hydroxylated monoclinic ZrO2(-111), with 4.5 bridging OH per nm², surface Zr atom (bonded to 6 O, and to N of the adsorbate; 1.2 Å below the adsorbate-free surface's top heavy atom) beside the adsorbed product of the step (O)2Zr(NMe2)2* + H2O → (O)2Zr(NMe2)(OH)* + HNMe2 (earlier: Zr(NMe2)4 binds at O-H and loses NMe2 as HNMe2, then the grafted group loses NMe2 as HNMe2 to another O-H), coverage 0.75 per nm² by r2SCAN on r2SCAN+rVV10 geometries (remark: the product may have lower forms) -> ground-state Bader charge of Zr 2.65 e, QTAIM charge of Zr in the presence of the core hole, including the hole's charge 2.66 e